DFT results

r2SCAN+rVV10 gives CuSiO3 (copper(II) metasilicate) [Pmma, orthorhombic] (-1.5% uniaxial strain along [010]) (remark: not the ground state) a maximum site-projected spin moment of 0.694 μB.

AM05+U+SOC gives EuSnSeTe [R-3m] a maximum site-projected spin moment of 6.725 μB and a largest absolute orbital contribution to an atom's magnetic moment of 0.020 μB.